Simulation summary

Within MS-PBEl, SrAuAs [P-6m2] is found to have a computed band gap of 0.00 eV.